Computed values

gaseous Re(O)H, name: hydridooxorhenium | ωB97X-D3(BJ) (remark: a ground state's spin is unsure) | Hirshfeld partial charge on rhenium: 0.33 e | Hirshfeld partial charge on oxygen: -0.25 e | Hirshfeld partial charge on hydrogen: -0.08 e | Hirshfeld atomic spin population of rhenium: 1.91 | Hirshfeld atomic spin population of oxygen: 0.06 | Hirshfeld atomic spin population of hydrogen: 0.03
gaseous ReO2(OH), name: hydroxodioxorhenium | ωB97X-D3(BJ) | Hirshfeld partial charge on rhenium: 0.62 e | Hirshfeld charge q per single-atom O ligand on the central Re: -0.29 e | Hirshfeld charge of the hydroxo ligand: -0.06 e
gaseous ReO3H⁻, doublet, anion of: hydridotrioxorhenium | ωB97X-D3(BJ) | Hirshfeld partial charge on rhenium: 0.46 e | least positive Hirshfeld partial charge among the oxygen atoms: -0.48 e | most positive Hirshfeld charge on a single O atom: -0.45 e | Hirshfeld partial charge on hydrogen: -0.09 e | Hirshfeld atomic spin population of rhenium: 0.58 | min. Hirshfeld spin on one O atom: 0.04
gaseous ReO3Me⁺, doublet, rearranged, cation of: methyltrioxorhenium | ωB97X-D3(BJ) | Hirshfeld partial charge on rhenium: 1.12 e | Hirshfeld (stockholder) charge of each O atom: -0.15 e | Hirshfeld atomic spin population of rhenium: 0.91 | min. Hirshfeld spin on one O atom: 0.02 | most positive spin population of an individual oxygen atom from Hirshfeld analysis: 0.04
gaseous ReO2Cl3, name: trichlorodioxorhenium | ωB97X-D3(BJ) | Hirshfeld partial charge on rhenium: 0.76 e | Hirshfeld (stockholder) charge of each O atom: -0.19 e | least positive Hirshfeld partial charge among the chlorine atoms: -0.15 e | most positive Hirshfeld charge on a single Cl atom: -0.12 e
gaseous ReO2Cl, name: chlorodioxorhenium | ωB97X-D3(BJ) | Hirshfeld partial charge on rhenium: 0.58 e | Hirshfeld (stockholder) charge of each O atom: -0.26 e | Hirshfeld partial charge on chlorine: -0.07 e
gaseous ReF2⁻, quintet, anion of: rhenium difluoride | ωB97X-D3(BJ) | Hirshfeld partial charge on rhenium: -0.23 e | Hirshfeld (stockholder) charge of each F atom: -0.39 e | Hirshfeld atomic spin population of rhenium: 3.75 | spin population (Hirshfeld) of each fluorine atom: 0.13
gaseous Re(O)H⁻, quartet, anion of: hydridooxorhenium | ωB97X-D3(BJ) | Hirshfeld partial charge on rhenium: -0.35 e | Hirshfeld partial charge on oxygen: -0.47 e | Hirshfeld partial charge on hydrogen: -0.18 e | Hirshfeld atomic spin population of rhenium: 2.81 | Hirshfeld atomic spin population of oxygen: 0.15 | Hirshfeld atomic spin population of hydrogen: 0.04
gaseous ReO3Cl⁻, doublet, anion of: chlorotrioxorhenium | ωB97X-D3(BJ) | Hirshfeld partial charge on rhenium: 0.57 e | least positive Hirshfeld partial charge among the oxygen atoms: -0.45 e | most positive Hirshfeld charge on a single O atom: -0.41 e | Hirshfeld partial charge on chlorine: -0.30 e | Hirshfeld atomic spin population of rhenium: 0.60 | min. Hirshfeld spin on one O atom: 0.01
gaseous ReI5⁺, quartet, rearranged, cation of: rhenium pentaiodide | ωB97X-D3(BJ) (remark: a ground state's spin is unsure) | Hirshfeld partial charge on rhenium: 0.17 e | least positive Hirshfeld partial charge among the iodine atoms: 0.09 e | most positive Hirshfeld charge on a single I atom: 0.25 e | Hirshfeld atomic spin population of rhenium: 1.40 | min. Hirshfeld spin on one I atom: 0.12 | most positive spin population of an individual iodine atom from Hirshfeld analysis: 0.61
gaseous ReI4, name: rhenium tetraiodide | ωB97X-D3(BJ) | Hirshfeld partial charge on rhenium: 0.17 e | Hirshfeld (stockholder) charge of each I atom: -0.04 e | Hirshfeld atomic spin population of rhenium: 2.20 | spin population (Hirshfeld) of each iodine atom: 0.20
gaseous Re(O)H⁺, doublet, cation of: hydridooxorhenium | ωB97X-D3(BJ) (remark: a ground state's spin is unsure) | Hirshfeld partial charge on rhenium: 1.02 e | Hirshfeld partial charge on oxygen: -0.04 e | Hirshfeld partial charge on hydrogen: 0.02 e | Hirshfeld atomic spin population of rhenium: 1.03 | Hirshfeld atomic spin population of oxygen: -0.03 | Hirshfeld atomic spin population of hydrogen: 0.00
gaseous ReH⁻, sextet, anion of: rhenium monohydride | ωB97X-D3(BJ) | Hirshfeld partial charge on rhenium: -0.76 e | Hirshfeld partial charge on hydrogen: -0.24 e | Hirshfeld atomic spin population of rhenium: 4.90 | Hirshfeld atomic spin population of hydrogen: 0.10
gaseous ReO3(OMe)⁺, doublet, cation of: methoxotrioxorhenium | ωB97X-D3(BJ) | Hirshfeld partial charge on rhenium: 1.11 e | minimum q$_{Hirshfeld}$ among terminal O ligands of the central Re atom: -0.15 e | highest Hirshfeld atomic charge of a terminal oxygen bound to the central rhenium: -0.02 e | net Hirshfeld charge on the methoxide ligand: 0.19 e | Hirshfeld atomic spin population of rhenium: -0.06 | min ρ$_{spin}$(terminal O on central Re, Hirshfeld): 0.03
gaseous ReO2Cl2⁺, singlet, cation of: dichlorodioxorhenium | ωB97X-D3(BJ) | Hirshfeld partial charge on rhenium: 0.94 e | Hirshfeld (stockholder) charge of each O atom: -0.11 e | Hirshfeld (stockholder) charge of each Cl atom: 0.14 e
gaseous ReOCl3⁻, doublet, anion of: trichlorooxorhenium | ωB97X-D3(BJ) | Hirshfeld partial charge on rhenium: 0.32 e | Hirshfeld partial charge on oxygen: -0.34 e | least positive Hirshfeld partial charge among the chlorine atoms: -0.35 e | most positive Hirshfeld charge on a single Cl atom: -0.32 e | Hirshfeld atomic spin population of rhenium: 0.79 | Hirshfeld atomic spin population of oxygen: 0.05
gaseous Re(OH)4⁺, singlet, cation of: tetrahydroxorhenium | ωB97X-D3(BJ) | Hirshfeld partial charge on rhenium: 0.85 e | Hirshfeld group charge of each hydroxido ligand: 0.04 e
gaseous ReF4⁻, triplet, anion of: rhenium tetrafluoride | ωB97X-D3(BJ) (remark: a ground state's spin is unsure) | Hirshfeld partial charge on rhenium: 0.18 e | Hirshfeld (stockholder) charge of each F atom: -0.30 e | Hirshfeld atomic spin population of rhenium: 1.71 | spin population (Hirshfeld) of each fluorine atom: 0.07
gaseous ReI3⁺, quartet, cation of: rhenium triiodide | ωB97X-D3(BJ) | Hirshfeld partial charge on rhenium: 0.35 e | Hirshfeld (stockholder) charge of each I atom: 0.22 e | Hirshfeld atomic spin population of rhenium: 2.52 | spin population (Hirshfeld) of each iodine atom: 0.16
gaseous ReMe3⁻, quartet, anion of: trimethylrhenium | ωB97X-D3(BJ) | Hirshfeld partial charge on rhenium: 0.03 e | least positive partial charge on a single methyl ligand from Hirshfeld population analysis: -0.39 e | most positive Hirshfeld partial charge among the CH3 ligands: -0.31 e | Hirshfeld atomic spin population of rhenium: 2.74 | minimum stockholder (Hirshfeld) spin population summed over the atoms of one methyl ligand: 0.08 | maximum Hirshfeld spin on an individual methyl ligand: 0.09
gaseous ReO2⁻, triplet, anion of: rhenium dioxide | ωB97X-D3(BJ) | Hirshfeld partial charge on rhenium: -0.07 e | Hirshfeld (stockholder) charge of each O atom: -0.47 e | Hirshfeld atomic spin population of rhenium: 1.91 | spin population (Hirshfeld) of each oxygen atom: 0.04
gaseous ReO3(NH2)⁻, doublet, anion of: amidotrioxorhenium | ωB97X-D3(BJ) | Hirshfeld partial charge on rhenium: 0.57 e | least positive Hirshfeld partial charge among the oxygen atoms: -0.47 e | most positive Hirshfeld charge on a single O atom: -0.45 e | Hirshfeld charge on the NH2 ligand: -0.19 e | Hirshfeld atomic spin population of rhenium: 0.60 | min. Hirshfeld spin on one O atom: 0.02
gaseous ReOF4, name: tetrafluorooxorhenium | ωB97X-D3(BJ) | Hirshfeld partial charge on rhenium: 0.93 e | Hirshfeld partial charge on oxygen: -0.18 e | Hirshfeld (stockholder) charge of each F atom: -0.19 e | Hirshfeld atomic spin population of rhenium: 0.79 | Hirshfeld atomic spin population of oxygen: -0.04 | spin population (Hirshfeld) of each fluorine atom: 0.06
gaseous ReI2⁻, quintet, anion of: rhenium diiodide | ωB97X-D3(BJ) | Hirshfeld partial charge on rhenium: -0.22 e | Hirshfeld (stockholder) charge of each I atom: -0.39 e | Hirshfeld atomic spin population of rhenium: 3.67 | spin population (Hirshfeld) of each iodine atom: 0.16
gaseous ReO3Me⁻, doublet, anion of: methyltrioxorhenium | ωB97X-D3(BJ) | Hirshfeld partial charge on rhenium: 0.55 e | least positive Hirshfeld partial charge among the oxygen atoms: -0.48 e | most positive Hirshfeld charge on a single O atom: -0.45 e | q$_{Hirshfeld}$(CH₃): -0.18 e | Hirshfeld atomic spin population of rhenium: 0.59 | min. Hirshfeld spin on one O atom: 0.03
gaseous ReMe, name: methylrhenium | ωB97X-D3(BJ) | Hirshfeld partial charge on rhenium: 0.10 e | q$_{Hirshfeld}$(CH₃): -0.10 e | Hirshfeld atomic spin population of rhenium: 3.90 | Hirshfeld spin population on the methyl ligand: 0.10
gaseous Re(NH2), name: amidorhenium | ωB97X-D3(BJ) | Hirshfeld partial charge on rhenium: 0.09 e | Hirshfeld charge on the NH2 ligand: -0.09 e | Hirshfeld atomic spin population of rhenium: 3.82 | Hirshfeld spin density on the amido ligand: 0.18
gaseous ReCl4⁺, triplet, cation of: rhenium tetrachloride | ωB97X-D3(BJ) | Hirshfeld partial charge on rhenium: 0.60 e | Hirshfeld (stockholder) charge of each Cl atom: 0.10 e | Hirshfeld atomic spin population of rhenium: 1.32 | spin population (Hirshfeld) of each chlorine atom: 0.17
gaseous ReO(NMe2)⁺, quartet, cation of: (dimethylamido)oxorhenium | ωB97X-D3(BJ) | Hirshfeld partial charge on rhenium: 0.84 e | Hirshfeld partial charge on oxygen: -0.20 e | NMe₂ fragment Hirshfeld charge: 0.36 e | Hirshfeld atomic spin population of rhenium: 2.71 | Hirshfeld atomic spin population of oxygen: 0.16 | Hirshfeld spin population on the dimethylamido ligand: 0.13
gaseous ReS, name: rhenium monosulfide | ωB97X-D3(BJ) (remark: a ground state's spin is unsure) | Hirshfeld partial charge on rhenium: 0.31 e | Hirshfeld partial charge on sulfur: -0.31 e | Hirshfeld atomic spin population of rhenium: 4.53 | Hirshfeld atomic spin population of sulfur: 0.47